First-principles data

homogeneous gas reaction HfI4 + SiCl2 → Hf(SiCl2I)I3 (bond insertion)
functional: collision-limit rate theory on CCSD(T)//ωB97X-D3(BJ)
remark: the same calculation in ωB97M-V missed its lab check on rates; no saddle was found, and the real rate may be far lower; may be far slower at low pressure; the bond is only partly broken in the product
upper-bound log₁₀[k_∞(100 °C)/(cm³ molec⁻¹ s⁻¹)]: -9.6
upper-bound log₁₀[k_∞(200 °C)/(cm³ molec⁻¹ s⁻¹)]: -9.6
upper-bound log₁₀[k_∞(300 °C)/(cm³ molec⁻¹ s⁻¹)]: -9.7
upper-bound log₁₀[k_∞(400 °C)/(cm³ molec⁻¹ s⁻¹)]: -10.0

polar o-phase (Pca21) ZrO2 (111) film with 5 layers of metal ions and vacuum on both sides, bulk P ∥ c, 1×2 cell, 1 × [OH⁻(ads) on the +P face, H⁺(ads) on the −P face] per 92 Å² cell
functional: r2SCAN+rVV10
remark: not checked against measurements
d_avg(OH–cation) for 2-fold coordination at the positive polar surface: 2.28 Å
average Bader charge of OH coordinated to 2 cations on the positively polarized surface: -0.70 e

layered hexagonal (held flat) Al0.75Sc0.25N with Y on 8.33% of the cation sites, stress-free, one quasi-random Al32Sc12Y4N48 cell
functional: r2SCAN+rVV10
remark: not checked against measurements
ΔE relative to wurtzite: 123.3 meV per formula unit

initially bare α-quartz SiO2(0001), closed by siloxane bridges, after replacing 4.9 O per nm² by 2 F each, reaction O(surface) + 2 HF(g) → 2 F(surface) + H2O(g), 1.44 nm² cell
functional: HSE06//r2SCAN+rVV10
remark: not checked against measurements; a rebuilt layer, which a real surface needn't reach
average reaction energy from zero to this coverage: -1.46 eV
mean reaction energy between 3.5 nm⁻² and this coverage: -1.48 eV

CH2C(C)CCH* on mixed Ru/Si-terminated RuSi(110) (CsCl structure)
functional: r2SCAN+rVV10//rev-vdW-DF2
remark: the same calculation in rev-vdW-DF2 missed its lab check
ΔE_f [CH4(g)/H2(g) reference]: 8.07 eV

sapphire (alumina), C at the O position paired with N at the O position, charge +2, spin 1/2, about C1 symmetry, nucleus: Al with 5 O at 1.82 to 2.01 Å and 1 N at 2.25 Å, 3.17 Å from the atom with the most spin
functional: PBEsol on HSE06 geometries
²⁷Al nuclear quadrupole coupling constant (NQCC): 4.19 MHz
net spin within the atom's Voronoi cell: 0.017 electrons

NH2 adsorbed on θ-TaN(0001), with a full layer of NH in the places of the next N, coverage 1.12 per nm², reacted: NH3 (with H from the surface, unbound)
functional: r2SCAN+rVV10
remark: not checked against measurements; an idealized termination; other products may be lower
adsorption energy with surface reaction, referenced to the gas-phase molecule (exothermic negative): -1.83 eV

one added water molecule (whole or as two hydroxyls) in amorphous Ga-Zn oxide (Ga:Zn = 2:1), at a site beside a void where it rests at charge 0 as a whole molecule, with O bonded to Zn at 2.14 Å, Fermi level at the conduction band minimum, against water vapour
functional: HSE06 (relaxed in HSE06)
remark: a learned potential made the glass; not checked against measurements, and a related check on crystals missed; without dispersion; one site in one model
formation energy of the defect in the 0 charge state: -0.46 eV

HfO2 on Si(001), O atom (bonded to 3 Hf at 1.99 to 2.23 Å; 6.1 Å into the amorphous HfO2 from the interface) in a stack
functional: HSE06 ΔSCF
remark: atoms' shifts narrowly missed their lab check; one small model of the interface
O 1s CLS vs. mean BE inside a-HfO2: 0.23 eV

InGaZnO4 in P2/m, Ga on Zn's site next to Zn on Ga's site, Ga and Zn ordered in rows, charge +1, spin 1/2, about C1 symmetry, nucleus: O with 3 Zn at 1.96 to 2.01 Å and 1 Ga at 2.01 Å, 2.59 Å from the atom with the most spin
functional: HSE06
oxygen-17 hyperfine interaction tensor eigenvalue closest to zero: 5.10 MHz
intermediate-magnitude principal value of the ¹⁷O hyperfine tensor: 5.22 MHz
¹⁷O HFC principal value A_ii (greatest in magnitude): -53.2 MHz
A_iso^core(¹⁷O): 16.7 MHz

wurtzite gallium nitride, Mg at the Ga position paired with a vacancy on the Ga sublattice, charge -1, spin 3/2, about C1 symmetry, nucleus: Ga with 4 N at 1.89 to 1.97 Å, 1.89 Å from the atom with the most spin
functional: DD-PBE0 on HSE06 geometries
⁶⁹Ga nuclear quadrupole coupling eQV_zz/h: 14.5 MHz
net spin within the atom's Voronoi cell: -0.003 electrons

gas-phase dissociation BH2(NMe2) → BH2 + NMe2
functional: PBE0-D3(BJ)//ωB97X-D3(BJ)
remark: not checked against measurements
bond dissociation energy (BDE) at 0 K: 5.51 eV

Si(001)-(2×1):H surface, apart from the reacting sites, reaction GeCl2(g) → GeCl2* (addition to dangling bonds; the Ge atom bridges the two sites) at the two atoms of one dimer (bare Si and bare Si), lateral cell area of 2.36 nm²
functional: r2SCAN+rVV10
TS bond distance Ge-Si, shorter of the two bonds formed in the reaction: 2.46 Å
TS bond distance Ge-Si, longer of the two bonds formed in the reaction: 2.80 Å
lower limit of the transition-state imaginary frequency: 104 1/cm

gaseous germanium tetrabromide (GeBr4), Ge atom (bonded to 4 Br), isolated molecule
functional: HSE06 ΔSCF on r2SCAN+rVV10 geometries
remark: a 3p hole stands in for the 3d one
Ge 3d5/2 binding energy (referenced to the vacuum level, calibrated to one measured line): 38.94 eV
germanium 3d5/2 core-electron binding energy shift (ΔCEBE) from Ge bonded to 4 H in gaseous GeH4: 2.09 eV

Pbcn HfO2 (100) slab in vacuum (6 cation layers), 1 O replaced with 1 NH per face per 30 Å² surface unit cell, indices based on a 4.9 × 5.7 × 5.2 Å unit cell
functional: r2SCAN+rVV10
remark: not checked against measurements
magnitude of the in-plane cation–anion polar displacement at the film center: 0.048 Å
absolute out-of-plane polar displacement of the cations with respect to the anions at mid-film: 0.000 Å

Ta impurity at the Ru(0001)/Ti(0001) CSL interface, 1 solute per 1.01 nm², 16:13 surface unit cell match, twist angle 13.9°, Ti strain 2.2% and 2.2%
functional: RPBE
remark: the same calculation in r2SCAN missed its lab check; an idealized interface, with no sites tried inside the Ti; the conductor would break within itself first
Rice-Wang embrittlement energy per solute atom, signed negative for embrittlers and positive for cohesion enhancers, solute ending up on the Ru fracture surface: -0.28 eV

dissociation of CuO(acac)* into Cu(acac)* and O* on Cu(111), acac: acetylacetonate
functional: optB88-vdW//rev-vdW-DF2
remark: this method puts whole depositions too far uphill
reaction energy relative to isolated adsorbed species, without coadsorbate interactions: 0.21 eV

clean Mo(110), reaction AcOH → C2H3O* + O* + H* (in which further bonds part too; AcOH = acetic acid), supercell area 1.12 nm², p_gas = 10 Pa
functional: transition-state theory on rev-vdW-DF2//r2SCAN+rVV10
remark: this method missed its lab check on sticking probabilities; other bonds change too; the adsorbed molecule has a nearly broken bond
common logarithm of the net per-site reaction rate in s⁻¹ at 150 °C, competition from other reactions ignored: 4.5
common logarithm of the net per-site reaction rate in s⁻¹ at 250 °C, competition from other reactions ignored: 4.5
common logarithm of the net per-site reaction rate in s⁻¹ at 350 °C, competition from other reactions ignored: 4.4
common logarithm of the net per-site reaction rate in s⁻¹ at 450 °C, competition from other reactions ignored: 4.4

the gas-phase ion-pair formation e⁻ + Ta(SiCl3)Cl4 → Ta(SiCl3)Cl3⁺ (rearranged) + Cl⁻ + e⁻
functional: ωB97M-V//ωB97X-D3(BJ)
remark: not checked against measurements
reaction threshold energy from thermochemistry at 0 K: 7.44 eV

HF2⁻-mediated Si–O cleavage of Si(OH)3-OGe(OH)3, a cluster model of oxidized SiGe, in aqueous solution, 3 additional explicit H₂O, etchant at 1 mol L⁻¹, associative reaction path
functional: B3LYP-D4/C-PCM
remark: this method missed its lab check
Gibbs energy change at 25 °C on going from the structure at the foot of the ωB97M-V barrier to the one at its top: 37.9 kJ/mol

tetragonal tungsten disilicide in No. 139
functional: GGA-PBEsol
remark: not checked against measurements
electron-phonon mass enhancement parameter λ: 0.0923
λ_tr along the a axis: 0.0888
λ_tr along the c axis: 0.0783
logarithmically averaged phonon energy ħω_log: 24.9 meV

polar o-phase (Pca21) Hf0.5Zr0.5O2 (011) film with 8 layers of metal ions and vacuum on both sides, polar axis c, Hf and Zr in alternate planes, at -3% biaxial strain, with 1 × (OH⁻ added on the positive face and H⁺ added on the negative face) per 35 Å² cell
functional: r2SCAN+rVV10
remark: not checked against measurements
interlayer separation Δz between cation planes 1 and 2 (plane 1 at the positive polar surface): 1.447 Å
interlayer separation Δz between cation planes 2 and 3 (plane 1 at the positive polar surface): 2.018 Å
interlayer separation Δz between cation planes 3 and 4 (plane 1 at the positive polar surface): 1.794 Å
interlayer separation Δz between cation planes 4 and 5 (plane 1 at the positive polar surface): 1.872 Å
interlayer separation Δz between cation planes 5 and 6 (plane 1 at the positive polar surface): 1.811 Å
interlayer separation Δz between cation planes 6 and 7 (plane 1 at the positive polar surface): 1.965 Å

aluminum-doped ZrO2, monoclinic P21/c polymorph, 6.25% cation-site substitution, 1.56% of O sites vacant as compensation, polar-phase (001) in-plane lattice, ε_∥ = -3%, this phase in its lowest-energy epitaxial orientation, single quasirandom Zr30Al2O63 supercell
functional: HSE06 on r2SCAN+rVV10 geometries
remark: not checked against measurements
theoretical VBM–CBM gap (counting any defect levels): 5.12 eV

Ga(O2CH)⁺ + O2CH + 2e⁻ channel in electron ionization of gas-phase Ga(O2CH)2
functional: ωB97M-V//ωB97X-D3(BJ)
remark: not checked against measurements
reaction threshold energy from thermochemistry at 0 K: 11.67 eV

fifth intermediate in the aqueous cleavage of the Si-N bond of Si(NHSiH3)2F-NHSiH3 (a cluster model of silicon nitride) by water (helped by H3PO4), 3 further explicit waters, etchant at 1 mol/L, associative path; at this point: adduct
functional: ωB97M-V/SMD//B3LYP-D4
Si(central)–N(leaving) Wiberg index: 0.43
IAO net charge q(Si) of the central atom: 1.77 e
IAO-derived partial atomic charge on the N being displaced: -0.91 e

N_O defect in a-In-Ga-Zn-O with a cation ratio of In:Ga:Zn = 4:1:1, O site, originally CN = 3 with r(O–In) = 2.11, 2.11, 2.11 Å
functional: DD-PBE0
remark: a learned potential made the glass; not checked against measurements, and a related check on crystals missed; a single hole may be bound too weakly; one site in one model; may include the glass's own relaxation
charge-state transition level (0/+1) under the CBM: 1.47 eV
charge-state transition level (-1/0) under the CBM: 0.97 eV
charge-state transition level (0/+1) referenced to the VBM: 1.51 eV
charge-state transition level (-1/0) referenced to the VBM: 2.01 eV

amorphous multicomponent oxide with In, Ga and Zn cations in a mole ratio of 5:1:3, Zn atom (bonded to 4 O at 1.92 to 1.99 Å), defect-free, melt-quenched sample 1
functional: LAK on r2SCAN geometries
remark: such values missed their lab check; a learned potential made the glass
⁶⁷Zn quadrupole coupling constant (C_Q): -18.8 MHz

OsO4 + SiH4 → OsO3(SiH3)(OH) (addition, gas phase)
functional: ωB97X-D3(BJ)
q(Os) (Hirshfeld, reactant 1): 0.97 e
second reactant's reacting H–Si bond length: 1.48 Å
Mayer bond order (MBO) of the reactive H–Si bond in the second reactant: 0.96

the reaction SiClOCH3* → CH3O* + SiCl* on Si-terminated TaSi2(10-12)
functional: rev-vdW-DF2
remark: this method missed its lab check
intrinsic activation energy of the surface step, from the adsorbed reactant: 0.07 eV

wurtzite AlN in P63mc, Mo on Al's site, charge +3, no free-carrier scattering, 1e20 defects/cm³, averaged over directions
functional: PBEsol (partly with r2SCAN force constants) + T-matrix and Boltzmann transport
remark: the same calculation in r2SCAN missed its lab check on dopants that give free carriers; the defect's scattering is probably a little low; from a small supercell, whose images affect the defect strongly
decrease in the lattice contribution to the thermal conductivity at 300 K: 65 %
added lattice thermal resistivity Δ(1/κ_L) at 300 K: 6.0 m K/kW

Ru(C3H4N2)(OH)(H2O)4²⁺ (aq), octahedral, doublet, ligand bound by 1 ring N, protonated at ring N; ligand, in any protonation state: imidazole
functional: ωB97M-V/SMD//B3LYP-D4 with no outer waters
IAO partial charge of Ru: 1.31 e
intrinsic atomic orbital charge on the imidazole ligand: 0.32 e
mean q_IAO per H₂O ligand: 0.20 e
IAO partial charge of the OH ligand: -0.45 e
IAO charge on the most positive H: 0.449 e
Ru spin population: 0.85

an isolated pair of neutral Tl atoms, lowest electronic state found
functional: scalar-relativistic r2SCAN
energy separation of the two lowest-lying electronic configurations found at an internuclear distance of 2.2 Å: 0.80 eV
energy separation of the two lowest-lying electronic configurations found at an internuclear distance of 2.4 Å: 0.56 eV
energy separation of the two lowest-lying electronic configurations found at an internuclear distance of 2.6 Å: 0.21 eV